Calculated properties

LaPd3(110)/LaSb5O12(10-14) Schottky contact by r2SCAN+rVV10 with HSE06 band edges (remark: this method failed a lab check: a barrier's change between two metals on one substrate) → electron barrier 1.75 eV, hole barrier 2.95 eV
Pm-3m ZrRh3(110) on R-3m KPrO2(10-14) by r2SCAN+rVV10 with HSE06 band edges (remark: this method failed a lab check: a barrier's change between two metals on one substrate; 4f levels left out) → electron barrier 1.75 eV, hole barrier 3.27 eV
I41/amd YSi2(001) on P4/nmm TmOI(001) by r2SCAN+rVV10 with HSE06 band edges (remark: this method failed a lab check: a barrier's change between two metals on one substrate; 4f levels left out) → electron barrier 1.59 eV, hole barrier 2.42 eV
C49-TiSi2 deposited on GaP(100) by r2SCAN with HSE06 band edges (remark: this method failed a lab check: a barrier's change between two contacts on one III–V crystal; this method failed a lab check: a barrier's change between two nitrides or other such compounds on Si or Ge) → electron barrier 1.27 eV, hole barrier 0.965 eV
Pt(111)/InGaO3(0001) Schottky contact by r2SCAN+rVV10 with HSE06 band edges (remark: this method failed a lab check: a barrier's change between two metals on one substrate) → electron barrier 1.61 eV, hole barrier 1.68 eV
Ru(0001) coating on Ca-terminated CaSnO3(010) by r2SCAN+rVV10 with HSE06 band edges → electron barrier 0.612 eV
Pnma NiSi(011) on F-43m CuCl(110) by r2SCAN+rVV10 with HSE06 band edges (remark: this method failed a lab check: a barrier's change between two metals on one substrate) → electron barrier 1.44 eV, hole barrier 0.924 eV
Ag(110)/BiInO3(100) Schottky contact by r2SCAN+rVV10 with HSE06 band edges (remark: this method failed a lab check: a barrier's change between two metals on one substrate) → electron barrier 1.44 eV, hole barrier 2.40 eV
Mg(10-10)/FeSi2(110) Schottky contact by r2SCAN+rVV10 with HSE06 band edges (remark: this method failed a lab check: a barrier's change between two metals on one substrate) → electron barrier 1.12 eV, hole barrier 0.500 eV
Ag(111) on TiO2-ended SrTiO3(001) (cubic perovskite structure) by r2SCAN+rVV10 with HSE06 band edges → electron barrier 0.263 eV
Ag(111)/CaMg2As2(0001) Schottky contact by r2SCAN+rVV10 with HSE06 band edges (remark: this method failed a lab check: a barrier's change between two metals on one substrate) → electron barrier 1.11 eV, hole barrier 0.733 eV
ScSb(100)/BaMg2P2(10-11) Schottky contact by r2SCAN+rVV10 with HSE06 band edges (remark: this method failed a lab check: a barrier's change between two metals on one substrate) → electron barrier 0.448 eV, hole barrier 1.31 eV